GGA-PBEsol predicts that a (100) slab of HgZn2S3 [Imm2, no. 44] (5.8 Å slab) has a conduction band minimum below the vacuum level of 4.09 eV.
LDA gives a (001) slab of Sn2Si5 [C2/m, no. 12] (9.2 Å slab, dangling bonds saturated with H) a conduction band minimum below the vacuum level of 4.16 eV.
r²SCAN predicts that a (010) film of ScAlO3 (~8 Å thick, indexed on the ordered crystal's axes, outermost Sc replaced by Y) has a conduction band minimum below the vacuum level of 1.19 eV.
GGA-PBEsol predicts that a neutral Ga vacancy (next to 1 In and 3 Te) in a sheet of In3Ga3STe5 (60-atom cell) (remark: doubtful) has a conduction band minimum below the vacuum level of 5.06 eV.
r²SCAN predicts that a (110) slab of half-Heusler ScNiSb (8.5 Å slab) has a conduction band minimum below the vacuum level of 3.70 eV.
LDA gives a (010) slab of Sn2Se3 [Pnma, no. 62] (8.0 Å slab) (remark: doubtful: the cells may differ in a second way, such as a distortion that only some of them made, so their differences needn't come from the stated change) a conduction band minimum below the vacuum level of 4.13 eV.
PBEsol+D3(BJ) gives a (010) slab of AgZnGaTe3 [Cm, no. 8] (10.8 Å slab) a conduction band minimum below the vacuum level of 3.93 eV.
GGA-PBEsol predicts that a (101) slab of α-ThCl4 (11.5 Å slab) has a conduction band minimum below the vacuum level of 4.28 eV.
HSE06 predicts that the (001) surface of NiBiSe [P213] (6.1 Å film) has a conduction band minimum below the vacuum level of 4.33 eV.
BEEF-vdW gives the (110) surface of Ca3PbH2 [Cmcm] (20.8 Å film) a conduction band minimum below the vacuum level of 3.03 eV.
HSE06 predicts that a (110) slab of Cs4CrTe4 [I-42m, no. 121] (10.6 Å slab) (remark: doubtful: the step to a band edge, which was taken from another method's bands, may not hold here) has a conduction band minimum below the vacuum level of 2.87 eV.
HSE06 gives a (010) slab of Pb3SnS4 [P2_1/m, no. 11] (6.2 Å slab) a conduction band minimum below the vacuum level of 3.56 eV.